Calculated properties

gallium aluminum arsenide Ga<sub>7</sub>AlAs<sub>8</sub> (#216), potassium substituting for aluminum (K<sub>Al</sub>), ordered alloy, at the chemical-potential limit that minimizes the defect formation energy, μ_K = -1.08 eV and μ_Al = -1.06 eV referenced to the elements by r2SCAN with HSE06 band edges (remark: not converged with the cell's size; not checked against measurements) => charge-state +2 formation energy (E<sub>F</sub> at the VB maximum) 4.25 eV, charge-state 0 formation energy (E<sub>F</sub> at the VB maximum) 3.61 eV, charge-state -2 formation energy (E<sub>F</sub> at the VB maximum) 5.18 eV
scandium aluminum nitride ScAl<sub>7</sub>N<sub>8</sub> (#8), phosphorus in an interstitial position (P<sub>i</sub>), ordered alloy, chemical potentials referenced to the elemental phases by HSE06 (remark: a lower state may be missing; the guest may have taken a host atom's site; an unsure finite-size correction; not checked against measurements) => charge-state +5 formation energy (E<sub>F</sub> at the VB maximum) -4.17 eV
BiSbTe3 (P2/m), interstitial Si, an ordered alloy, in the growth that favours it most, with chemical potentials relative to the elements of -0.1 eV for Si by r2SCAN+rVV10 with HSE06 band edges + a hydrogenic model with r2SCAN's band mass (remark: an unsure finite-size correction; a lower state may be missing; not converged with the cell's size; not checked against measurements) => charge-state +1 formation energy (E<sub>F</sub> at the VB maximum) 1.80 eV
YAl3N4 (Cm), Si on N's site, an ordered alloy, on the 2a site with 4 Al neighbours at a mean 2.02 Å, in the growth that favours it most, with chemical potentials relative to the elements of -0.2 eV for Si and -2.3 eV for N by r2SCAN with HSE06 band edges (remark: a lower state may be missing; the host itself is unstable; the chemical potentials are unsure; an unsure finite-size correction; not checked against measurements) => charge-state +3 formation energy (E<sub>F</sub> at the VB maximum) -3.01 eV
2H-molybdenum ditelluride, sodium in an interstitial position (Na<sub>i</sub>), dopant-favourable growth limit, μ_Na − μ_Na(elemental) = -1.51 eV by r2SCAN+rVV10 with HSE06 band edges + a hydrogenic model with r2SCAN's band mass (remark: a lower state may be missing; not checked against measurements) => charge-state 0 formation energy (E<sub>F</sub> at the VB maximum) 1.94 eV
ZnTe (F-43m), Sc on Zn's site, in the growth that favours it most, with chemical potentials relative to the elements of -2.03 eV for Sc and -0.01 eV for Zn by r2SCAN+rVV10 with HSE06 band edges (remark: not checked against measurements) => charge-state +1 formation energy (E<sub>F</sub> at the VB maximum) 0.11 eV, charge-state -1 formation energy (E<sub>F</sub> at the VB maximum) 4.02 eV, charge-state -2 formation energy (E<sub>F</sub> at the VB maximum) 6.76 eV, charge-state -3 formation energy (E<sub>F</sub> at the VB maximum) 9.19 eV, formation energy with the Fermi level at midgap 1.27 eV
tetragonal perovskite barium titanate, bromine substituting for oxygen (Br<sub>O</sub>), Wyckoff site 1b, coordination number 2 with Ti ligands, mean distance 2.05 Å, optimal growth conditions for this dopant, elemental-referenced chemical potentials -2.98 eV (Br) and -4.87 eV (O) by r2SCAN with HSE06 band edges (remark: the perfect host is probably unstable at 0 K; not checked against measurements) => charge-state +1 formation energy (E<sub>F</sub> at the VB maximum) 0.38 eV, formation energy with the Fermi level at midgap 2.03 eV
Ge<sub>4</sub>SeS<sub>3</sub> (#2), scandium substituting for germanium (Sc<sub>Ge</sub>), ordered alloy phase, Wyckoff 2i, CN = 3 (S), d<sub>avg</sub> = 2.44 Å, growth giving the lowest defect E<sub>f</sub>, element-referenced chemical potentials Sc: -4.65 eV, Ge: 0 eV by r2SCAN+rVV10 with HSE06 band edges (remark: not checked against measurements) => charge-state +1 formation energy (E<sub>F</sub> at the VB maximum) 0.85 eV, formation energy with the Fermi level at midgap 1.66 eV
Zn4SeS3 (P-43m), interstitial Fe, an ordered alloy, in the growth that favours it most, with chemical potentials relative to the elements of 0 eV for Fe by r2SCAN with HSE06 band edges (remark: a lower state may be missing; an unsure finite-size correction; not checked against measurements) => charge-state +3 formation energy (E<sub>F</sub> at the VB maximum) -0.41 eV
indium aluminum arsenide InAl<sub>3</sub>As<sub>4</sub> (#215), hydrogen substituting for arsenic (H<sub>As</sub>), ordered alloy, at the chemical-potential limit that minimizes the defect formation energy, μ_H = -0.71 eV and μ_As = -0.78 eV referenced to the elements by r2SCAN with HSE06 band edges (remark: an unsure finite-size correction; not checked against measurements) => charge-state -3 formation energy (E<sub>F</sub> at the VB maximum) 9.22 eV, charge-state -4 formation energy (E<sub>F</sub> at the VB maximum) 11.75 eV
indium aluminum arsenide In<sub>3</sub>AlAs<sub>4</sub> (#215), rhodium substituting for indium (Rh<sub>In</sub>), ordered alloy, at the chemical-potential limit that minimizes the defect formation energy, μ_Rh = -1.31 eV and μ_In = -0.5 eV referenced to the elements by r2SCAN+rVV10 with HSE06 band edges (remark: the defect may not keep this charge in a larger cell; not checked against measurements) => charge-state +3 formation energy (E<sub>F</sub> at the VB maximum) 2.96 eV, charge-state -2 formation energy (E<sub>F</sub> at the VB maximum) 5.10 eV
luzonite Ga<sub>3</sub>AlAs<sub>4</sub> (#215), copper substituting for gallium (Cu<sub>Ga</sub>), ordered alloy, at the chemical-potential limit that minimizes the defect formation energy, μ_Cu = 0 eV and μ_Ga = -0.9 eV referenced to the elements by r2SCAN with HSE06 band edges (remark: not checked against measurements) => charge-state 0 formation energy (E<sub>F</sub> at the VB maximum) 1.50 eV, charge-state -2 formation energy (E<sub>F</sub> at the VB maximum) 2.47 eV
HfZrO4 (P-1), Rh on Zr's site, an ordered alloy, in the growth that favours it most, with chemical potentials relative to the elements of -0.32 eV for Rh and -8.68 eV for Zr by r2SCAN with HSE06 band edges (remark: an unsure finite-size correction; not checked against measurements) => charge-state -4 formation energy (E<sub>F</sub> at the VB maximum) 17.19 eV, charge-state -5 formation energy (E<sub>F</sub> at the VB maximum) 22.21 eV
magnesium zinc oxide MgZnO<sub>2</sub> (#26), fluorine in an interstitial position (F<sub>i</sub>), ordered phase of the alloy, optimal growth conditions for incorporation, F chemical potential -3.34 eV relative to its elemental reference by r2SCAN with HSE06 band edges + a polaron self-interaction correction (remark: a lower state may be missing; the host itself is unstable; the chemical potentials are unsure; not checked against measurements) => charge-state 0 formation energy (E<sub>F</sub> at the VB maximum) 2.69 eV
rhombohedral lithium niobate (#161), iridium substituting for lithium (Ir<sub>Li</sub>), using elemental reference phases for the atomic chemical potentials by HSE06 (remark: an unsure finite-size correction; a hybrid suits this metal reservoir poorly; not checked against measurements) => charge-state +6 formation energy (E<sub>F</sub> at the VB maximum) -7.76 eV
B1 lead sulfide, palladium substituting for lead (Pd<sub>Pb</sub>), optimal growth conditions for doping, Pd at -0.25 eV and Pb at -0.64 eV on a chemical-potential scale where the pure elements are 0 by r2SCAN+rVV10 with HSE06 band edges (remark: not checked against measurements) => charge-state +2 formation energy (E<sub>F</sub> at the VB maximum) 2.50 eV, charge-state 0 formation energy (E<sub>F</sub> at the VB maximum) 1.51 eV, charge-state -1 formation energy (E<sub>F</sub> at the VB maximum) 1.98 eV, charge-state -2 formation energy (E<sub>F</sub> at the VB maximum) 2.11 eV, formation energy with the Fermi level at midgap 1.30 eV